First-principles data

HfO2 [Pca21, no. 29], tantalum replacing hafnium next to scandium replacing hafnium, charge -1, spin 1/2, about C1 symmetry, nucleus: Ta with 7 O at 1.98 to 2.33 Å, part of the defect and with the most spin by PBEsol on HSE06 geometries (remark: the electron may be partly the host's own) => integrated spin magnetization in the atom's Voronoi volume 0.603 electrons
4H-SiC, magnesium replacing silicon next to a carbon antisite on the silicon site, 4H polytype, charge 0, spin 1, on the hexagonal site of Si and the quasi-cubic site of Si, about C1 symmetry, nucleus: Si with 4 C at 1.86 to 1.89 Å, 1.86 Å from the atom with the most spin by DD-PBE0 on HSE06 geometries (remark: the ground state is unsure) => integrated spin magnetization in the atom's Voronoi volume 0.009 electrons